{"formula": "MnTi3O6", "sg": "P1", "case": "neutral missing O atom, in the oxygen-rich limit", "xc": "r²SCAN+U", "formation energy [eV]": 5.96}
{"formula": "LiIn5Se8", "sg": "P4332", "case": "neutral In vacancy, In-rich", "xc": "r²SCAN+rVV10", "formation energy [eV]": 3.69}
{"formula": "TaPtAl", "sg": "Imma", "case": "neutral missing Al atom, in the aluminum-rich limit", "xc": "r2SCAN", "formation energy [eV]": 2.79}
{"formula": "NbNiP", "sg": "Pnma", "case": "neutral missing Ni atom, in the nickel-rich limit", "xc": "r2SCAN", "formation energy [eV]": 0.85}
{"formula": "Mg2MnFe2H10", "sg": "P1", "case": "neutral Mn vacancy, Mn-rich", "xc": "r2SCAN", "formation energy [eV]": 1.49}
{"formula": "Pa2CuAu3", "sg": "Fmmm", "case": "neutral Cu vacancy, Cu-rich", "xc": "PBEsol", "formation energy [eV]": 1.32}
{"formula": "Ba3Sn2O7", "sg": "I4/mmm", "case": "neutral missing O atom, in the oxygen-rich limit", "xc": "r2SCAN", "formation energy [eV]": 4.49}
{"formula": "Al3V3O8", "sg": "R-3m", "case": "neutral O vacancy, O-rich", "xc": "r2SCAN", "formation energy [eV]": 6.06}
{"formula": "CuSc3O6", "sg": "Ibca", "case": "neutral missing O atom, in the oxygen-rich limit", "xc": "r2SCAN", "formation energy [eV]": 1.92}
{"formula": "NiMn3Mo2N6", "sg": "P-3m1", "case": "neutral missing N atom, in the nitrogen-rich limit", "xc": "r2SCAN", "formation energy [eV]": 0.72}
{"formula": "Cu3Se2S", "sg": "Cmcm", "case": "neutral missing Cu atom, in the copper-rich limit", "xc": "r2SCAN", "formation energy [eV]": 0.71}
{"formula": "Na2HgCd2Te4", "sg": "C2/c", "case": "neutral Cd vacancy, Cd-rich", "xc": "r2SCAN", "formation energy [eV]": 1.81}
{"formula": "NaSi6N4", "sg": "Cc", "case": "neutral missing N atom, in the nitrogen-rich limit", "xc": "r2SCAN", "formation energy [eV]": 4.63}
{"formula": "K2CuVSe4", "sg": "Fddd", "case": "neutral Cu vacancy, Cu-rich", "xc": "r2SCAN", "formation energy [eV]": 1.34}
{"formula": "TaRu7", "sg": "P-6m2", "case": "neutral missing Ta atom, in the tantalum-rich limit", "xc": "r2SCAN", "formation energy [eV]": 4.01}
{"formula": "K2ZnSe2", "sg": "Ibam", "case": "neutral missing Zn atom, in the zinc-rich limit", "xc": "r2SCAN", "formation energy [eV]": 3.28}